compound, symmetry, system, method, result
cubic double perovskite OsCaBa₂O₆, -, external pressure of 3 GPa, DFT-LDA, electronic density of states near the Fermi level (within about 0.2 eV) 0.650 states/eV per atom; spin polarization around the Fermi energy 26.04 %; maximum local spin moment 0.510 μB
NiPtW₂, No. 47, -, DFT-LDA, electronic density of states near the Fermi level (within about 0.2 eV) 0.829 states/eV per atom; average electron speed at the Fermi level 3.466 10⁵ m/s
NbN, P63mc, -, RPBE, electronic density of states near the Fermi level (within about 0.2 eV) 0.287 states/eV per atom; average electron speed at the Fermi level 3.158 10⁵ m/s
NdAuSn, P63mc, -, r²SCAN+D3(BJ), electronic density of states near the Fermi level (within about 0.2 eV) 1.600 states/eV per atom; spin polarization around the Fermi energy 82.00 %; maximum local spin moment 2.997 μB
SrAl2Si2, P-3m1, -, r²SCAN, electronic density of states near the Fermi level (within about 0.2 eV) 0.084 states/eV per atom
Zn₂Be, No. 38, -, DFT-LDA, electronic density of states near the Fermi level (within about 0.2 eV) 0.120 states/eV per atom
MoTaS₂Se₂, No. 187, "ε_biax = -3% in the (0001) plane, all other strains zero", RPBE, electronic density of states near the Fermi level (within about 0.2 eV) 0.573 states/eV per atom
Sn₈AuSb, No. 21, "biaxial ε∥ = +2.25%, (001) plane", revTPSS, electronic density of states near the Fermi level (within about 0.2 eV) 0.486 states/eV per atom